First-principles data

When Cs$_2$CaClI$_3$ (Immm) is calculated with r2SCAN meta-GGA, the volume is 47 Å³/atom.

We ran PET-OMAD-S (machine-learned potential) on Ba$_3$Cu$_6$SiGe$_2$ (C2/m) (C2/m chemical order, 56% hetero-pairs) and found that its volume is 21 Å³/atom.